First-principles data

We ran GGA-PBEsol on Ag1 Ni1 Te2 (space group R3̄m, rhombohedral) and found that its second-order elastic constant C13 is 74.66 GPa, its second-order elastic constant C33 is 107.4 GPa, its second-order elastic constant C44 is 32.62 GPa, its Drude plasma energy ħω_p averaged over directions is 5.978 eV, its ωp (basal plane) is 6.398 eV and its unscreened plasma frequency along c is 5.034 eV.
We ran GGA-PBEsol on ScTlSe2 (space group P63/mmc) and found that its second-order elastic constant C13 is 32.55 GPa, its second-order elastic constant C33 is 96.26 GPa, its second-order elastic constant C44 is 29.23 GPa, its Poisson's ratio (Voigt–Reuss–Hill average) is 0.263, its vL (polycrystal) is 3.569 km/s and its isotropic aggregate VS is 2.023 km/s.
We ran rev-vdW-DF2 on HgSiPH (space group P3m1) and found that its second-order elastic constant C13 is 5.03 GPa, its second-order elastic constant C33 is 20.39 GPa, its second-order elastic constant C44 is 2.76 GPa and its Poisson's ratio (Voigt–Reuss–Hill average) is 0.263.
We ran rev-vdW-DF2 on As1 Cl1 Te1 (space group P6₃mc, hexagonal) and found that its second-order elastic constant C13 is 15.64 GPa, its second-order elastic constant C33 is 35.57 GPa, its second-order elastic constant C44 is 13.91 GPa and its Poisson's ratio (Voigt–Reuss–Hill average) is 0.249.
When In1 Sb1 Se3 (space group R3c, rhombohedral) is calculated with GGA-PBEsol, the second-order elastic constant C13 is 30.95 GPa, the second-order elastic constant C33 is 56.05 GPa, the second-order elastic constant C44 is 8.18 GPa, the Poisson's ratio (Voigt–Reuss–Hill average) is 0.421, the vL (polycrystal) is 3.016 km/s and the isotropic aggregate VS is 1.115 km/s.
When Cd5ZnS5Se (space group P3m1) is calculated with GGA-PBEsol, the second-order elastic constant C13 is 44.37 GPa, the second-order elastic constant C33 is 101.8 GPa, the second-order elastic constant C44 is 15.80 GPa, the Poisson's ratio (Voigt–Reuss–Hill average) is 0.363, the vL (polycrystal) is 4.182 km/s and the isotropic aggregate VS is 1.938 km/s.
When Mg1 Sn1 Zr2 (space group P4/mmm, tetragonal) is calculated with r²SCAN, the second-order elastic constant C13 is 70.72 GPa, the second-order elastic constant C33 is 132.6 GPa, the second-order elastic constant C44 is 79.68 GPa, the Poisson's ratio (Voigt–Reuss–Hill average) is 0.270, the vL (polycrystal) is 5.024 km/s and the isotropic aggregate VS is 2.820 km/s.
When CdZn4S3Te2 (space group R3m) is calculated with HISS, the second-order elastic constant C13 is 37.63 GPa, the second-order elastic constant C33 is 122.8 GPa, the second-order elastic constant C44 is 22.69 GPa, the Poisson's ratio (Voigt–Reuss–Hill average) is 0.309, the vL (polycrystal) is 4.458 km/s and the isotropic aggregate VS is 2.344 km/s.
When Cu1 Eu2 P2 Pd1 (space group P6̄m2, hexagonal) is calculated with r²SCAN, the second-order elastic constant C13 is 47.89 GPa, the second-order elastic constant C33 is 108.1 GPa, the second-order elastic constant C44 is 44.94 GPa, the highest spin moment of any atom is 6.766 μ_B, the Poisson's ratio (Voigt–Reuss–Hill average) is 0.261 and the vL (polycrystal) is 4.488 km/s.
We ran GGA-PBEsol on Al6 As4 P1 Sb1 (space group P3m1, trigonal) and found that its second-order elastic constant C13 is 35.55 GPa, its second-order elastic constant C33 is 143.8 GPa, its second-order elastic constant C44 is 29.41 GPa, its Poisson's ratio (Voigt–Reuss–Hill average) is 0.277, its Vickers hardness predicted by an empirical model is 5.537 GPa and its vL (polycrystal) is 5.718 km/s.
When Ir1 K1 O2 (space group P6₃/mmc, hexagonal) is calculated with GGA-PBEsol, the second-order elastic constant C13 is 59.91 GPa, the second-order elastic constant C33 is 175.3 GPa, the second-order elastic constant C44 is 51.18 GPa, the Poisson's ratio (Voigt–Reuss–Hill average) is 0.253, the vL (polycrystal) is 5.189 km/s and the isotropic aggregate VS is 2.983 km/s.
When Ba2 Cd1 F2 Se2 (space group P4̄m2, tetragonal) is calculated with GGA-PBEsol, the second-order elastic constant C13 is 38.26 GPa, the second-order elastic constant C33 is 60.92 GPa, the second-order elastic constant C44 is 31.31 GPa, the Poisson's ratio (Voigt–Reuss–Hill average) is 0.286, the vL (polycrystal) is 3.806 km/s and the isotropic aggregate VS is 2.084 km/s.
We ran HSE06+D3(BJ) on Ca3 S4 Sb2 Te2 (space group R3̄m, rhombohedral) and found that its second-order elastic constant C13 is 32.41 GPa, its second-order elastic constant C33 is 73.66 GPa, its second-order elastic constant C44 is 39.20 GPa and its Poisson's ratio (Voigt–Reuss–Hill average) is 0.230.
When At2 Cd1 (space group P4₂/nmc, tetragonal) is calculated with rVV10, the second-order elastic constant C13 is 14.06 GPa, the second-order elastic constant C33 is 19.94 GPa, the second-order elastic constant C44 is 8.09 GPa and the Poisson's ratio (Voigt–Reuss–Hill average) is 0.346.
When H1 Ir1 S1 Se1 (space group R3m, rhombohedral) is calculated with GGA-PBEsol, the second-order elastic constant C13 is 20.41 GPa, the second-order elastic constant C33 is 53.90 GPa, the second-order elastic constant C44 is 3.38 GPa and the Poisson's ratio (Voigt–Reuss–Hill average) is 0.342.
We ran HSE on TiRh2NiB (space group P4/mmm) and found that its second-order elastic constant C13 is 114.5 GPa, its second-order elastic constant C33 is 374.6 GPa, its second-order elastic constant C44 is 52.27 GPa, its highest spin moment of any atom is 0.896 μ_B, its Poisson's ratio (Voigt–Reuss–Hill average) is 0.329 and its vL (polycrystal) is 5.978 km/s.
We ran GGA-PBEsol on indium(III) arsenate (space group I4₁/amd, tetragonal) and found that its second-order elastic constant C13 is 115.5 GPa, its second-order elastic constant C33 is 351.2 GPa, its second-order elastic constant C44 is 59.70 GPa, its Poisson's ratio (Voigt–Reuss–Hill average) is 0.326, its vL (polycrystal) is 6.059 km/s and its isotropic aggregate VS is 3.077 km/s.
We ran GGA-PBEsol on Ti2ZnAl (space group I4/mmm) and found that its second-order elastic constant C13 is 105.8 GPa, its second-order elastic constant C33 is 159.1 GPa, its second-order elastic constant C44 is 117.2 GPa, its Drude plasma energy ħω_p averaged over directions is 4.361 eV, its ωp (basal plane) is 4.777 eV and its unscreened plasma frequency along c is 3.377 eV.
We ran HISS on Ni2 Ru1 V1 (space group P4/mmm, tetragonal) and found that its second-order elastic constant C13 is 190.0 GPa, its second-order elastic constant C33 is 433.7 GPa, its second-order elastic constant C44 is 151.4 GPa, its Poisson's ratio (Voigt–Reuss–Hill average) is 0.306, its vL (polycrystal) is 6.727 km/s and its isotropic aggregate VS is 3.555 km/s.
When zinc silicon nitride (space group R3̄m, rhombohedral) is calculated with GGA-PBEsol, the second-order elastic constant C13 is 103.1 GPa, the second-order elastic constant C33 is 502.2 GPa, the second-order elastic constant C44 is 64.93 GPa, the Poisson's ratio (Voigt–Reuss–Hill average) is 0.285, the vL (polycrystal) is 8.442 km/s and the isotropic aggregate VS is 4.628 km/s.
We ran GGA-PBEsol on Ag1 S2 Sc1 (space group P4̄2₁m, tetragonal) and found that its second-order elastic constant C13 is 63.79 GPa, its second-order elastic constant C33 is 109.2 GPa, its second-order elastic constant C44 is 43.58 GPa, its Poisson's ratio (Voigt–Reuss–Hill average) is 0.298, its vL (polycrystal) is 5.184 km/s and its isotropic aggregate VS is 2.779 km/s.
When V1 Zn1 Zr2 (space group P4/mmm, tetragonal) is calculated with GGA-PBEsol, the second-order elastic constant C13 is 97.45 GPa, the second-order elastic constant C33 is 138.1 GPa, the second-order elastic constant C44 is 50.29 GPa, the Drude plasma energy ħω_p averaged over directions is 4.491 eV, the ωp (basal plane) is 4.774 eV and the unscreened plasma frequency along c is 3.862 eV.
When Ti2AlSi (space group P4/mmm) is calculated with GGA-PBEsol, the second-order elastic constant C13 is 96.83 GPa, the second-order elastic constant C33 is 226.5 GPa, the second-order elastic constant C44 is 124.5 GPa, the Poisson's ratio (Voigt–Reuss–Hill average) is 0.248, the vL (polycrystal) is 7.657 km/s and the isotropic aggregate VS is 4.429 km/s.
We ran GGA-PBEsol on Co2 Ru1 V1 (space group P4/mmm, tetragonal) and found that its second-order elastic constant C13 is 208.8 GPa, its second-order elastic constant C33 is 437.2 GPa, its second-order elastic constant C44 is 211.8 GPa, its Poisson's ratio (Voigt–Reuss–Hill average) is 0.272, its vL (polycrystal) is 7.072 km/s and its isotropic aggregate VS is 3.959 km/s.
When Ag2 Ba1 Ga1 (space group R3̄m, rhombohedral) is calculated with GGA-PBEsol, the second-order elastic constant C13 is 22.83 GPa, the second-order elastic constant C33 is 65.49 GPa, the second-order elastic constant C44 is 10.35 GPa, the Drude plasma energy ħω_p averaged over directions is 5.015 eV, the ωp (basal plane) is 5.903 eV and the direction-averaged ρλ is 15.20 10⁻¹⁶ Ω m².
We ran HSE on Ga1 Mn1 V1 (space group I4mm, tetragonal) and found that its second-order elastic constant C13 is 137.8 GPa, its second-order elastic constant C33 is 271.9 GPa, its second-order elastic constant C44 is 128.8 GPa, its Poisson's ratio (Voigt–Reuss–Hill average) is 0.259, its vL (polycrystal) is 6.729 km/s and its isotropic aggregate VS is 3.839 km/s.
We ran GAM on Ag1 Cu1 Ge1 S4 Zn1 (space group I4̄, tetragonal) and found that its second-order elastic constant C13 is 42.03 GPa, its second-order elastic constant C33 is 75.02 GPa, its second-order elastic constant C44 is 32.49 GPa, its Poisson's ratio (Voigt–Reuss–Hill average) is 0.296, its vL (polycrystal) is 4.542 km/s and its isotropic aggregate VS is 2.443 km/s.
When ordered NbAs₀.₅P₀.₅ (space group R3m, rhombohedral) is calculated with GGA-PBEsol, the second-order elastic constant C13 is 163.6 GPa, the second-order elastic constant C33 is 255.6 GPa, the second-order elastic constant C44 is 122.1 GPa, the Drude plasma energy ħω_p averaged over directions is 5.445 eV, the ωp (basal plane) is 5.014 eV and the direction-averaged ρλ is 8.585 10⁻¹⁶ Ω m².
We ran rVV10 on CaTlSCl (space group R3m) and found that its second-order elastic constant C13 is 18.39 GPa, its second-order elastic constant C33 is 41.19 GPa, its second-order elastic constant C44 is 11.15 GPa and its Poisson's ratio (Voigt–Reuss–Hill average) is 0.297.
We ran LDA on Rb2CdF4 (space group I4/mmm) and found that its second-order elastic constant C13 is 33.49 GPa, its second-order elastic constant C33 is 100.8 GPa, its second-order elastic constant C44 is 11.38 GPa, its Poisson's ratio (Voigt–Reuss–Hill average) is 0.346, its vL (polycrystal) is 4.085 km/s and its isotropic aggregate VS is 1.982 km/s.
When Cr3 In2 Mn1 (space group P4mm, tetragonal) is calculated with GGA-PBEsol (remark: doubtful), the second-order elastic constant C13 is 75.54 GPa, the second-order elastic constant C33 is 145.2 GPa, the second-order elastic constant C44 is 87.97 GPa, the highest spin moment of any atom is 2.380 μ_B, the Poisson's ratio (Voigt–Reuss–Hill average) is 0.220 and the vL (polycrystal) is 4.845 km/s.
When Sc2In2AlN5 (space group R-3m) is calculated with GGA-PBEsol, the second-order elastic constant C13 is 101.6 GPa, the second-order elastic constant C33 is 406.3 GPa, the second-order elastic constant C44 is 106.8 GPa, the Poisson's ratio (Voigt–Reuss–Hill average) is 0.257, the vL (polycrystal) is 7.664 km/s and the isotropic aggregate VS is 4.380 km/s.